First-principles data

| Crystal | Symmetry | observed | Method | ΔE$_f$ [eV/atom] |
|---|---|---|---|---|
| K2PdSe10 | Pbam | - | optB88-vdW | -0.40 |
| marcasite FeTe$_2$ | - | formation enthalpy -17.2 kcal/mol (298 K) | vdW-DF3-opt2 | -0.21 |